Calculated properties

Al7Ta16NbO48 (Cmmm) | r²SCAN | net magnetic moment μ: 0.0 Bohr magnetons per atom